formula & symmetry & case & method & remark & result \\
\hline
detachment of NO from surface-bound Co(NO), with both NO and Co staying adsorbed, on Co/Si-terminated CoSi$_2$(110) & - & - & r2SCAN+rVV10//rev-vdW-DF2 & this method puts whole depositions too far uphill & ΔE$_r$ (each adsorbed species calculated separately) -0.44 eV \\
hafnium zirconium oxide HfZrO$_4$ & Pc & point defect Ag$_\text{Hf}$, polar orthorhombic phase, Hf and Zr in alternate (001) planes, charge -1, atom: O with 1 Ag at 2.02 Å, 1 Hf at 2.14 Å and 1 Zr at 2.17 Å, 2.0 Å from the defect & PBEsol ΔSCF on r2SCAN geometries & such values missed their lab check; less sure, as charge may have moved towards the hole & O 1s XPS chemical shift vs. the equivalent site in the defect-free crystal -0.28 eV; O 1s XPS chemical shift vs. the mean of all oxygen sites in the defect-free crystal -0.51 eV \\
amorphous phase of In-Ga-Zn-O with 1:2:1 cation stoichiometry & - & H atom (neighbours Ga at 1.53 Å (which has 3 O); nearest O at 2.60 and 2.65 Å) at interstitial H (charge -1; as H on metal; nearest metals Ga at 1.5 Å, Zn at 2.3 Å, Ga at 3.1 Å, Ga at 3.2 Å and Ga at 3.2 Å) & r²SCAN & such values missed their lab check, which had only other elements; a learned potential made the glass; usually not the lowest form at this charge & nuclear quadrupole coupling constant C_Q of ²H 0.081 MHz; EFG asymmetry parameter η 0.13 \\
amorphous GaZnO_x (Ga/Zn = 5/1) & - & Ga atom (neighbours O at 1.83, 1.84, 1.84 and 1.87 Å; nearest metal Ga at 2.86 Å; 2.46 Å from the defect) at an O vacancy (charge +2; the missing O was bonded to 3 Ga; nearest metals Ga at 2.2 Å, Ga at 2.4 Å, Ga at 2.5 Å, Ga at 2.5 Å and Ga at 2.8 Å) & r²SCAN & such values missed their lab check; a learned potential made the glass; includes a lasting rearrangement of the glass & ⁷¹Ga quadrupole coupling constant (C_Q) 10.5 MHz; EFG asymmetry parameter η 0.31 \\
wurtzite GaN & - & S$_\text{N}$-Zn$_\text{Ga}$ associate, charge 0, atom: Zn with 3 N at 1.97 Å and 1 S at 2.27 Å, part of the defect & HSE06 ΔSCF on r2SCAN geometries & such values missed their lab check, which had only other elements & Zn 2p core-level shift with respect to Zn_Ga in the -1 charge state 0.83 eV \\
the gas-phase dissociation YEt2(NH2)⁻ (rearranged) → YEt2 + NH2⁻ & - & - & ωB97M-V//ωB97X-D3(BJ) & not checked against measurements & D(0 K) 3.96 eV \\
amorphous InGaO_x (In/Ga = 3/1) & - & O atom (bonded to 4 In; 2.65 Å from the defect) at an O vacancy holding two H (charge 0; as two H on metals; the missing O was bonded to 4 In; nearest metals In at 2.2 Å, In at 2.2 Å, In at 2.2 Å, In at 2.4 Å and In at 3.7 Å) & r²SCAN & such values missed their lab check; a learned potential made the glass & ¹⁷O quadrupolar coupling constant C_Q 3.07 MHz; EFG asymmetry parameter η 0.41 \\
an extra Re atom in amorphous Ta50C25N25 & - & relaxed from the largest voids, mean over sites & r²SCAN & not checked against measurements; a learned potential made the glass; the glass settled further at some sites & solution energy with bulk rhenium as the reference state 0.75 eV \\
the aqueous oxidation of the Ge-Ge bond of Ge(GeH3)2(OH)-GeH3 (a cluster model of germanium) by H2SO5 & - & 3 further explicit waters, etchant at 1 mol/L, its parts already together, one-step oxidation & B3LYP-D4/C-PCM & this method missed its lab check; B3LYP-D4 and ωB97M-V disagree, so the saddle may be misplaced; ωB97M-V's barriers for Ge and SiGe are far above those from measured etch rates & free-energy increase ΔG at 25 °C between the two states identified by ωB97M-V as setting the barrier 69.7 kJ/mol \\
amorphous In-Ga-Zn oxide (In:Ga:Zn = 3:2:1) & - & O atom (of a hydroxyl; neighbours Ga at 2.02 Å (which has 5 O), In at 2.16 Å (5 O), In at 2.27 Å (6 O); H at 0.996 Å; 1.0 Å from the defect) at an O vacancy holding two H (charge +2; as one H on metal and a hydroxyl; the missing O was bonded to 2 In, 1 Ga and 1 Zn; nearest metals Zn at 1.8 Å, Ga at 1.9 Å, In at 2.8 Å, In at 2.8 Å and In at 3.2 Å) & r²SCAN & not checked against measurements; a learned potential made the glass; without the cell's charged background, about 0.2 eV higher per unit of positive charge; with the core hole its sign may differ & initial-state O 1s core-level binding energy shift relative to the O average in the defect-free film 1.28 eV; initial-state contribution to the O 1s binding energy shift, referenced to the same atom with no defect present 1.37 eV \\
rhombohedral FOY & R$\bar{3}$m & point defect Pd$_\text{i}$ & G0W0 from r2SCAN + r2SCAN relaxation energies & a lower state may be missing; less sure for a partly filled d or f shell; an unsure finite-size correction; the host's gap may be too narrow; not converged with the cell's size; not checked against measurements & (3+/2+) CTL above the VBM 1.69 eV \\
near-interface V_O–N defect in an a-HfO$_2$/ML MoS$_2$ stack & - & 1.1 Å into the amorphous HfO2 from interface 1 & r2SCAN+rVV10 & one site in one model; the defect moves or rebonds away from this site; the same calculation in HSE06 missed its lab check & E$_t$ − E$_V$ (+3/+1, ML MoS$_2$) 0.16 eV \\
NbSi2 & P6222 & interstitial C, most stable site, C next to 4 Si & r²SCAN & - & shortest C-Si interatomic distance 2.00 Å; distance between the C atom and the closest Si site of the perfect lattice 1.71 Å \\
rhombohedral Bi$_2$Se$_3$ & R$\bar{3}$m & point defect Ta$_\text{i}$ & r2SCAN+rVV10 with HSE06 band edges & a lower state may be missing; an unsure finite-size correction; a charge may not be stable; this method missed its lab check on levels & zero-phonon line energy E$_{ZPL}$ for capture of a hole by the defect with charge +4 0.44 eV; reorganization energy for hole capture by the q = +4 defect 0.20 eV \\
amorphous InZnO_x (In/Zn = 2/1) & - & O atom (bonded to 3 In and 1 Zn; 2.84 Å from the defect) at interstitial H (charge -1; as H on metal; nearest metals In at 1.9 Å, In at 2.0 Å, Zn at 2.9 Å, In at 3.1 Å and In at 3.1 Å) & HSE06 on r2SCAN geometries & such values missed their lab check; a learned potential made the glass; usually not the lowest form at this charge & ¹⁷O quadrupolar coupling constant C_Q -3.47 MHz \\
reaction Sc(MeCp)* → Sc* + (MeCp)* on Sc/Si-terminated ScSi(010) (axes c < a < b) & - & - & optB88-vdW//rev-vdW-DF2 & this method puts whole depositions too far uphill & ΔE$_r$ (each adsorbed species calculated separately) 0.63 eV \\